Q: What does scalar-relativistic r²SCAN give for an isolated pair of neutral Cl and Ir atoms (lowest electronic state found, the interaction energy over the bare nuclei's repulsion) (remark: not checked against measurements; lacks spin-orbit coupling, which matters here)?
A: The screening function at an interatomic distance of 1.6 Å is 0.000261, the screening function at an interatomic distance of 1.8 Å is -0.000179 and the screening function at an interatomic distance of 2 Å is -0.000361.

Task: estimate the scalar-relativistic r²SCAN result for an isolated pair of neutral Ge and Ir atoms (lowest electronic state found, the interaction energy over the bare nuclei's repulsion) (remark: not checked against measurements; lacks spin-orbit coupling, which matters here).
Answer: screening function at an interatomic distance of 1 Å 0.00525, screening function at an interatomic distance of 1.1 Å 0.00360, screening function at an interatomic distance of 1.2 Å 0.00241, screening function at an interatomic distance of 1.3 Å 0.00157, screening function at an interatomic distance of 1.4 Å 0.000987 and screening function at an interatomic distance of 1.5 Å 0.000573

Q: What does scalar-relativistic r²SCAN give for the titanium–nickel neutral-atom pair in isolation (lowest electronic state found, the interaction energy over the bare nuclei's repulsion) (remark: not checked against measurements)?
A: The screening function at an interatomic distance of 0.2 Å is 0.255, the screening function at an interatomic distance of 0.25 Å is 0.194, the screening function at an interatomic distance of 0.3 Å is 0.149, the screening function at an interatomic distance of 0.35 Å is 0.118, the screening function at an interatomic distance of 0.4 Å is 0.0952 and the screening function at an interatomic distance of 0.45 Å is 0.0779.

Task: estimate the scalar-relativistic r²SCAN result for the argon–lead neutral-atom pair in isolation (lowest electronic state found, the interaction energy over the bare nuclei's repulsion) (remark: not checked against measurements; lacks spin-orbit coupling, which matters here).
Answer: screening function at an interatomic distance of 2.8 Å 7.94e-06 and screening function at an interatomic distance of 3 Å -4.97e-06

Task: estimate the scalar-relativistic r²SCAN result for the fluorine–zinc neutral-atom pair in isolation (lowest electronic state found, the interaction energy over the bare nuclei's repulsion) (remark: not checked against measurements).
Answer: screening function at an interatomic distance of 1 Å 0.00897, screening function at an interatomic distance of 1.1 Å 0.00527, screening function at an interatomic distance of 1.2 Å 0.00273, screening function at an interatomic distance of 1.3 Å 0.00105, screening function at an interatomic distance of 1.4 Å -4.69e-05 and screening function at an interatomic distance of 1.5 Å -0.000734

Q: What does scalar-relativistic r²SCAN give for the barium–tantalum neutral-atom pair in isolation (lowest electronic state found, the interaction energy over the bare nuclei's repulsion) (remark: not checked against measurements)?
A: The screening function at an interatomic distance of 0.4 Å is 0.0584, the screening function at an interatomic distance of 0.45 Å is 0.0454, the screening function at an interatomic distance of 0.5 Å is 0.0361, the screening function at an interatomic distance of 0.6 Å is 0.0237, the screening function at an interatomic distance of 0.7 Å is 0.0158 and the screening function at an interatomic distance of 0.8 Å is 0.0107.

Task: estimate the scalar-relativistic r²SCAN result for the zinc–arsenic neutral-atom pair in isolation (lowest electronic state found, the interaction energy over the bare nuclei's repulsion) (remark: not checked against measurements).
Answer: screening function at an interatomic distance of 0.25 Å 0.177, screening function at an interatomic distance of 0.3 Å 0.140, screening function at an interatomic distance of 0.35 Å 0.108, screening function at an interatomic distance of 0.4 Å 0.0843, screening function at an interatomic distance of 0.45 Å 0.0675 and screening function at an interatomic distance of 0.5 Å 0.0549

Task: estimate the scalar-relativistic r²SCAN result for the silver–rhenium neutral-atom pair in isolation (lowest electronic state found, the interaction energy over the bare nuclei's repulsion) (remark: not checked against measurements; lacks spin-orbit coupling, which matters here).
Answer: screening function at an interatomic distance of 1.1 Å 0.00345, screening function at an interatomic distance of 1.2 Å 0.00239, screening function at an interatomic distance of 1.3 Å 0.00166, screening function at an interatomic distance of 1.4 Å 0.00117, screening function at an interatomic distance of 1.5 Å 0.000805 and screening function at an interatomic distance of 1.6 Å 0.000553

Q: What does scalar-relativistic r²SCAN give for the vanadium–mercury neutral-atom pair in isolation (lowest electronic state found, the interaction energy over the bare nuclei's repulsion) (remark: not checked against measurements)?
A: The screening function at an interatomic distance of 0.3 Å is 0.116, the screening function at an interatomic distance of 0.35 Å is 0.0903, the screening function at an interatomic distance of 0.4 Å is 0.0705, the screening function at an interatomic distance of 0.45 Å is 0.0558, the screening function at an interatomic distance of 0.5 Å is 0.0450 and the screening function at an interatomic distance of 0.6 Å is 0.0299.

Task: estimate the scalar-relativistic r²SCAN result for the scandium–thallium neutral-atom pair in isolation (lowest electronic state found, the interaction energy over the bare nuclei's repulsion) (remark: not checked against measurements; lacks spin-orbit coupling, which matters here).
Answer: screening function at an interatomic distance of 1.6 Å 0.00115, screening function at an interatomic distance of 1.8 Å 0.000588, screening function at an interatomic distance of 2 Å 0.000261, screening function at an interatomic distance of 2.2 Å 6.59e-05, screening function at an interatomic distance of 2.4 Å -5.5e-05 and screening function at an interatomic distance of 2.6 Å -0.000121

Task: estimate the scalar-relativistic r²SCAN result for the iron–cesium neutral-atom pair in isolation (lowest electronic state found, the interaction energy over the bare nuclei's repulsion) (remark: not checked against measurements).
Answer: screening function at an interatomic distance of 1.3 Å 0.00261, screening function at an interatomic distance of 1.4 Å 0.00181, screening function at an interatomic distance of 1.5 Å 0.00125, screening function at an interatomic distance of 1.6 Å 0.000852, screening function at an interatomic distance of 1.8 Å 0.000399 and screening function at an interatomic distance of 2 Å 0.000177

Task: estimate the scalar-relativistic r²SCAN result for the antimony–lanthanum neutral-atom pair in isolation (lowest electronic state found, the interaction energy over the bare nuclei's repulsion) (remark: not checked against measurements; r2SCAN's free La atom has a configuration that isn't the lowest in CCSD(T)).
Answer: screening function at an interatomic distance of 2 Å 0.000262, screening function at an interatomic distance of 2.2 Å 2.42e-05, screening function at an interatomic distance of 2.4 Å -0.000113 and screening function at an interatomic distance of 2.6 Å -0.000176